Computed values

[r2SCAN+rVV10//rev-vdW-DF2] reaction Rh(cod)Cp(g) + 1/4 CH3OH(g) → Rh(s) + cod(g) + CpH(g) + 1/4 CO(g), cod: 1,5-cyclooctadiene (remark: this method missed its lab check, putting depositions too far uphill): electronic reaction energy = 0.81 eV, reaction free energy with each gas at 1 bar (200 °C) = -0.15 eV, reaction free energy with each gas at 1 bar (300 °C) = -0.34 eV, reaction free energy with each gas at 1 bar (400 °C) = -0.52 eV
[HSE06 (partly with r2SCAN force constants) + T-matrix and Boltzmann transport] zinc-blende SiC, Bi-on-C substitution, defects of charge +1 at 1 × 10²⁰ cm⁻³, no scattering by free electrons or holes (remark: the same calculation in r2SCAN missed its lab check on dopants that give free carriers): mean phonon-defect scattering rate from the mass change alone (2 THz) = 5.7 ns⁻¹, mean phonon-defect scattering rate from the mass change alone (3 THz) = 90 ns⁻¹, mean phonon-defect scattering rate from the mass change alone (4 THz) = 930 ns⁻¹, mean phonon-defect scattering rate from the mass change alone (6 THz) = 120 ns⁻¹, mean phonon-defect scattering rate from the mass change alone (8 THz) = 64 ns⁻¹, mean phonon-defect scattering rate from the mass change alone (12 THz) = 79 ns⁻¹
[RPBE] CaF2-type CoSi2, In-on-Si substitution (remark: not checked against measurements): isotropic principal value of the elastic dipole (positive if it expands the crystal) = 12.3 eV
[PBE0-D3(BJ)//ωB97X-D3(BJ)] unimolecular decomposition of HfFCl3(g) to HfCl3(g) and F(g) (remark: not checked against measurements): bond dissociation energy at 0 K = 6.71 eV
[HSE06-D3(BJ)//r2SCAN+rVV10] non-crystalline Si3N4 with 4.3 surface NH2 and 4.3 surface NH per square nanometer, reaction [C11H19O2]* + MoCl5 → Cl* + [C11H19O2]MoCl4 at a full inhibitor layer of 2,2,6,6-tetramethyl-3,5-heptanedione (enol) (bound by Hthd + NH2* → C11H19O2* + NH3; 1.7 per nm²), less one molecule per cell,, 1.16 nm² supercell (remark: not checked against measurements; its edge-sharing tetrahedra may be unusually reactive; its electronic state is in doubt; one patch of a glass that a learned potential made; the reference layer relaxed to a lower form; the slab has a lower form): reaction energy (from the separated reactants to the adsorbed products) = -0.24 eV
[RPBE] substitutional Ti on the Al site at the Σ3 (112)[1-10] symmetric tilt grain boundary of CsCl-type IrAl, one impurity atom per 0.88 nm² (remark: not checked against measurements): Rice-Wang change in the work of separation per solute atom (negative if embrittling) (solute at its most stable site on either fracture surface) = -0.19 eV
[optB88-vdW//rev-vdW-DF2] the reaction CH3CO* + O* → CH2CO* + OH* on Ru(10-15) (remark: not checked against measurements): reaction energy (each species adsorbed separately) = 0.17 eV
[r2SCAN+rVV10] atomic O adsorbed on α-cristobalite SiO2(101) with 4.9 NH2 per nm², at an adsorbate coverage of 0.61 per square nanometre (remark: the surface is metastable, as it has a lower form; at best metastable, as a reacted form is lower in r2SCAN+rVV10): shortest bond from adsorbate O to surface N = 1.40 Å, shortest hydrogen bond (N-H···O, from the surface's H to the acceptor) = 1.88 Å
[B2GP-PLYP-D3(BJ)//ωB97X-D3(BJ)] negative-ion formation pathway Y(OH) + e⁻ → OH⁻ + Y in the gas phase (remark: not checked against measurements; an atom's spin-orbit lowering may be too small): thermochemical threshold energy at 0 K = 3.94 eV
[scalar-relativistic PBE0] pair of neutral Mg and Zr atoms in vacuum, b = 0 trajectory on the lowest electronic state found, as a function of relative translational energy (remark: not checked against measurements): distance of closest approach (at 1000 eV) = 0.4976 Å, distance of closest approach (at 3000 eV) = 0.3251 Å
[HSE06-D3(BJ)//r2SCAN+rVV10] otherwise H-covered GaN(0001)-2×2 with N adatoms, reaction Cl* + H* → HCl(g) (recombinative desorption) at an adatom and the nearest rest atom (N-H and Ga-Cl), 1.05 nm² cell (remark: not checked against measurements): reaction energy (to the separated products) = 4.67 eV
[r2SCAN-D4//ωB97X-D3(BJ)] dissociative electron ionisation of an isolated GeHBr molecule giving neutral GeBr, H⁺ and 2 outgoing electrons (remark: not checked against measurements): thermochemical threshold energy at 0 K = 16.30 eV
[HSE06 on r2SCAN geometries] amorphous In-Zn-O with In:Zn = 1:5, Zn atom (bonded to 4 O; 3.92 Å from the defect) at an O vacancy holding two H (charge +2; as one H on metal and a hydroxyl; the missing O was bonded to 3 In; nearest metals In at 2.1 Å, In at 2.2 Å, In at 2.9 Å, Zn at 3.5 Å and In at 3.6 Å) (remark: such values missed their lab check; a learned potential made the glass): quadrupole coupling C_Q of ⁶⁷Zn = 25.5 MHz
[LAK] an O vacancy in a stack of amorphous Al2O3 between Pt(111) electrodes, 9.0 Å from the electrode's outer plane at interface 2, in the amorphous Al2O3, at a site bonded to 3 Al, 9.9×10¹³ per cm² (remark: one site in one model; includes a wider rearrangement of the stack; run without spin; not checked against measurements): formation energy at the electrode's Fermi level (against O2 molecules) = 2.72 eV, scavenging energy to move this site's O into the electrode (negative if favourable) (between the electrode's inner atoms) = 3.61 eV, energy to move this site's O to the nearer interface (negative if favourable) = 1.52 eV
[rev-vdW-DF2] Cu(111) with adsorbed CH3N(CH)CH3: shortest bond from adsorbate C to surface Cu = 2.01 Å, longest C-N bond length within the adsorbate = 1.46 Å
[r2SCAN] 3C-Ag, cell and coordinates from the r²SCAN meta-GGA: product ρλ of resistivity and mean free path (constant mean free path) = 8.51 ×10⁻¹⁶ Ω m²
[RPBE//rev-vdW-DF2] Al(C2H5)(CH3O)* on Al-terminated Al3Ta(110) (remark: the same calculation in rev-vdW-DF2 missed its lab check): formation energy (against Al(s), CH4(g), H2O(g) and H2(g)) = 1.44 eV
[r2SCAN+rVV10] Si-substituted polar orthorhombic ZrO2 (6.25% of cation sites) with plane-by-plane dopant filling of adjacent cation planes normal to the Pca2_1 c axis, Zr30Si2O64 cell at zero stress, coherent polarization reversal in which polar layers become spacers and vice versa (remark: not checked against measurements): switching barrier = 8.1 meV per formula unit, energy of the reversed state relative to the start, with the dopants left in place = -29.3 meV per formula unit, spontaneous polarization (half the charge switched along c) = 40.4 μC/cm²
[r2SCAN+rVV10] Pca2_1 HfO2:Si with 6.25% Si on the cation sublattice and 3.12% uncompensated O vacancies on the O sublattice, fully relaxed, one Hf30Si2O62 special quasirandom structure (SQS), single-domain, x_1 along the long axis and x_3 along P, with P referenced to fluorite (remark: not checked against measurements): elastic constant C44 = 92 GPa, elastic constant C55 = 79 GPa, elastic constant C66 = 115 GPa
[r2SCAN+rVV10] Ge(100)-(2×1):H with one H bonded to each Ge of every dimer, band of the antisymmetric C-H stretch of CH3 bonded to N (the lower in wavenumber of 2 such; 9 modes per cell) at the reacting site after the step Ge-H* + Hf(NMe2)4 → Ge-Hf(NMe2)3* + HNMe2, cell area 1.3 nm² (remark: the product may have lower forms): harmonic wavenumber (intensity-weighted mean) = 2988 cm-1, anharmonic wavenumber (Morse estimate) = 2856 cm-1, harmonic wavenumber with D in place of H = 2213 cm-1
[HSE06 on r2SCAN+rVV10 geometries] polar Pca2₁ ZrO2 with cation-site Sc and anion-site F fractions of 3.12% and 1.56% respectively, zero stress, single Zr31ScO63F SQS, homogeneous polarization switching via the tetragonal phase: calculated band gap (at the transition state) = 5.80 eV
[HSE06 on r2SCAN geometries] amorphous mixed oxide of indium, gallium and zinc in the atomic proportions 1:1:2, In atom (bonded to 4 O and 1 H; to 5 O without the defect; 1.90 Å from the defect) at an O vacancy holding two H (charge +2; as one H on metal and a hydroxyl; the missing O was bonded to 2 In and 2 Zn; nearest metals Zn at 1.8 Å, In at 2.1 Å, In at 2.4 Å, Zn at 3.0 Å and Ga at 3.4 Å) (remark: such values missed their lab check, which had only other elements; a learned potential made the glass): quadrupole coupling C_Q of ¹¹⁵In = 173 MHz
[HSE06] interstitial H in amorphous InGaZnO4 (cooled at 270 K/ps), mean over sites (remark: a learned potential made the glass; not checked against measurements; the RPA puts such levels lower in energy): transition level below conduction band (+1/-1, counting only the hydride at -1) = -0.79 eV
[a mean-field microkinetic model on rev-vdW-DF2 (worse than guessing on published processes)] MoSi2 thermal ALD with alternating MoF6 and SiH3CH3 pulses, MoF6 first, on Si-terminated tetragonal MoSi2(112), doses: 10 Pa for 2 s then 100 Pa for 10 s, with 5 s purges (remark: this model missed its lab check; some by-products' volatility is assumed; saturation is unsure, as dense layers rebuild the surface; self-limited growth, with solid C favoured; the amount may depend on the film's assumed reach): net Mo growth per cycle (300 °C) = 1.6 atoms/nm², net Si growth per cycle (300 °C) = 3.1 atoms/nm², net Mo growth per cycle (400 °C) = 3.0 atoms/nm², net Si growth per cycle (400 °C) = 6.0 atoms/nm²